First-principles data

compound, space group, system, functional, remark, result
low-density a-InGaZnO4 (ρ = 4.75 g/cm³), -, "O atom (bonded to 2 In and 1 Ga; 3.75 Å from the defect) at interstitial H (charge +1; as a hydroxyl; nearest metals In at 2.5 Å, In at 2.5 Å, Zn at 2.6 Å, In at 2.7 Å and In at 2.7 Å)", r2SCAN, such values missed their lab check; a learned potential made the glass, quadrupole coupling C_Q of ¹⁷O 4.85 MHz; field-gradient asymmetry η 0.34
SiCl4 adsorbed on bare Pd(111), -, "coverage 0.95 per nm², intact", vdW-DF2, "at best metastable, as a reacted form is lower in r2SCAN+rVV10", shortest bond from adsorbate Si to surface Pd 2.45 Å
amorphous Al2O3, -, "reaction Al-O + NH3 → Al-NH2 + H-O of one molecule with one Al-O bond, at one 1.77 Å bond picked as typical, with the attacked Al bonded to 4 O, and the leaving O to 3 Al at angles of 115° and 118° to the bond, at the transition state", r²SCAN+rVV10, a learned potential made the glass; other bonds change too; the attacked bond doesn't fully break; a higher saddle may lie on the way, distance from the attacked Al to the leaving O 1.87 Å; distance from the attacked Al to the molecule's N 2.61 Å; distance from the molecule's N to the transferred H 1.80 Å; distance from the leaving O to the transferred H 0.99 Å
PtPb3Bi, "P42/mnm, tetragonal", geometry optimized at the r²SCAN level, LAK, "without dispersion, so weakly bound layers or chains may lie too far apart", mean Fermi velocity 6.75 ×10⁵ m/s
"Hf(OEt)4 adsorbed on dried amorphous SiO2, with strained, exposed Si and 1.4 free OH per nm²", -, "coverage 0.34 per nm², reacted: split into HfC6H15O3 (on O and Si) and C2H5O (on Si), 1 Hf-O bond opened", RPBE-D3//r²SCAN+rVV10, "the same calculation in r2SCAN+rVV10 missed its lab check; one small patch, and a learned potential made the glass; counts from the monomer, though the vapour can be largely dimers; the surface is metastable, as it has a lower form; other products may be lower", reactive adsorption energy from the gas (negative if exothermic) -4.79 eV
bixbyite indium oxide, -, Ni_i defect, DD-RSH-CAM, this charge state isn't settled, "distance from the Ni atom to its nearest neighbour, O (charge +3) 1.93 Å; distance from the Ni atom to its nearest neighbour, O (charge +2) 2.08 Å"
gaseous Zr(NH2)(NMe2)2⁻, -, "singlet, anion of: amidobis(dimethylamido)zirconium", PBE0-D3(BJ)//ωB97X-D3(BJ), -, electronic energy of the triplet relative to the singlet 0.40 eV
rutile TiO2 with 1 Ba for Ti and 2 Ta for Ti in 8 formula units, -, "lowest arrangement found, stress-free, space group Cm, the ideal rutile cell's axes a ≤ b", LDA, not checked against measurements; the rutile cell is probably only metastable; the rutile cell is partly reconstructed; undoped rutile TiO2 comes out much too soft; includes local shifts around the defects, mean polar displacement of Ti along a 0.123 Å; mean polar displacement of Ti along b 0.123 Å; mean polar displacement of Ti along c 0.080 Å; ionic polarization from formal charges 27.9 μC/cm²